First-principles data

HSE12s predicts that Y3Sc2In2N7 (I4/mmm) (remark: doubtful) has a hole effective mass mh* harmonically averaged over directions of 0.399 m_0. PBEsol+U predicts that cubic perovskite BaMoO3 (Pm-3m) has a mean atomic volume of 12.9 A^3/atom. LDA predicts that ZrSe (P6₃mc) has a formation enthalpy of -0.91 eV atom⁻¹. r²SCAN+SOC gives SrLiIn₄Pd₂ (Immm) a mean atomic volume of 22.3 A^3/atom. PET-OMAD-S (machine-learned potential) gives Hg₂Zn₂Se₃Te (Pm) a mean atomic volume of 26.8 A^3/atom. GFN1-xTB (tight binding) gives ordered Sn₀.₅Ge₀.₅ (P-6m2) (under uniaxial strain of +1.5% in the [0001] direction) an energy relative to the unstrained structure of 1.873 meV per atom and a stress along the uniaxial loading direction (positive for tension) of 1.328 GPa. r²SCAN+rVV10 gives Cd₂Mg₃S₂Te₃ (R3m) a mean atomic volume of 29.6 A^3/atom. r²SCAN gives Ta₂W₃IrAl₂ (P4mm) a formation enthalpy of -0.15 eV atom⁻¹. PBEsol predicts that Zr₂TaRu₆Al₃ (Cmmm) has a formation enthalpy of -0.65 eV atom⁻¹. PET-MAD-S 1.6 (machine-learned potential) predicts that Au3Cu5 (Cmmm) has a mean atomic volume of 13.9 A^3/atom. LDA predicts that MgCdSSe (P6₃mc) has a formation enthalpy of -0.95 eV atom⁻¹. LDA predicts that GaBrI₂ (P-1) has a formation enthalpy of -1.00 eV atom⁻¹. HISS predicts that MnIr2Al (Fm-3m) (on the lattice of MnCo2Al) (remark: without LO-TO splitting) has a highest optical phonon frequency at Γ of 313 1/cm. PBEsol gives Hf2BSe (P63/mmc) a density of states N(E) averaged over approximately EF ± 0.2 eV of 0.416 states/eV per atom. r²SCAN gives SbTaO4 (I41/a) an effective mass of electrons of 0.86 m_0. r²SCAN predicts that Mg₂La₂Pd (I4/mmm) (lattice fixed to that of Mg₂Sc₂Pd) has a minimum optical phonon frequency ω_min at the Γ point (imaginary modes negative) of 68.72 1/cm. r²SCAN gives LiCu₃ (Pm-3m) (shear strain of +1.2% between the [110] and [001] directions) a density of states N(E) averaged over approximately EF ± 0.2 eV of 0.332 states/eV per atom, an energy relative to the unstrained structure of 0.291 meV per atom and a shear component of the stress tensor of 0.750 GPa. PBEsol gives CaYRh2 (P4/mmm) a bulk resistivity at room temperature of 4.2 uOhm cm. PET-OMAD-S (machine-learned potential) gives W₂Nb (Cmcm) (-1.2% isotropic strain within the (100) plane) an energy relative to the unstrained structure of 5.516 meV per atom and an avg. in-plane stress (+ = tension) of -4.586 GPa. HSE06 predicts that Ag2Pt5 (I4/mmm) has a mean atomic volume of 15.7 A^3/atom. r²SCAN predicts that Ta₄ON (I-4m2) has a ρ of 15.83 g cm⁻³, an average nearest-neighbor distance of 2.182 Å, an a-axis length of 4.418 Å, a cell length c of 8.104 Å and a mean distance between the oxygen site and the 6 closest atoms of 2.212 Å. PBEsol predicts that Cs₂VI₃F (Immm) (under uniaxial strain of +1% in the [010] direction) has a theoretical bandgap of 0.00 eV. r²SCAN gives MoNAs (Cmc2₁) a density of states N(E) averaged over approximately EF ± 0.2 eV of 0.234 states/eV per atom. HISS predicts that NiTeSe (P3m1) has a theoretical bandgap of 0.00 eV. SOGGA11 gives MoNb₆In (Pm-3) (remark: doubtful) a density of states N(E) averaged over approximately EF ± 0.2 eV of 0.772 states/eV per atom. AM05 predicts that InGa₄P₂As₃ (R3m) has a theoretical minimum vertical band gap of 0.637 eV. TPSS gives CaMgGe (F-43m) (remark: doubtful) a hole effective mass mh* harmonically averaged over directions of 1.056 m_0. LDA gives MgZnSe2 (P3m1) (at 4.5 GPa) a mean atomic volume of 21.9 A^3/atom. PBEsol gives Mg₂Cu₆B (Fm-3m) a minimum optical phonon frequency ω_min at the Γ point (imaginary modes negative) of 91.08 1/cm, a λep of 0.708 and an electron mean free path at 300 K of 5.387 nm. HSE06 gives CdZnGe₂As₄ (I-4) a theoretical bandgap of 0.67 eV. r²SCAN predicts that Ca₂MgSe₃ (P-3m1) (lattice fixed to that of Ca₂MgS₃) has an average nearest-neighbor distance of 2.744 Å and a mean distance between the selenium site and the 6 closest atoms of 2.770 Å. HSE06 gives HfTiVN₃ (P3m1) (+1.6% isotropic strain within the (0001) plane) a density of states N(E) averaged over approximately EF ± 0.2 eV of 0.370 states/eV per atom, an energy relative to the unstrained structure of 8.047 meV per atom and an avg. in-plane stress (+ = tension) of 7.051 GPa.